First-principles data

Calculations on the (001) O3ScY surface [Pnma, No. 62] (film 5.4 angstroms in thickness) with HSE yield a calculated band gap of 4.69 eV. In the lab, O3ScY (amorphous) shows a band gap of 6.0 eV (film).